{"compound": "orthorhombic CoFe", "space_group": "Imma", "system": "(001) facet, 15.9 Å film", "method": "MEAM (force field)", "surface energy γ [J m-2]": 2.5}
{"compound": "W4Mo", "space_group": "Fmmm", "system": "(010) surface, 9.0 Å film", "method": "PET-OMAD-S (machine-learned potential)", "surface energy γ [J m-2]": 3.4}
{"compound": "face-centered cubic cobalt", "system": "(001) facet, 3.5 Å film", "method": "MACE-MPA-0 (machine-learned potential)", "surface energy γ [J m-2]": 2.6, "measured": "Co (Fm-3m): mean surface energy 2.282 J/m² (high temperature, near melting point)"}
{"compound": "B2 ZrRu", "system": "(110) facet, 18.3 Å film", "method": "DFT-LDA", "remark": "doubtful: it includes the strain energy of another functional's geometry", "surface energy γ [J m-2]": 2.4}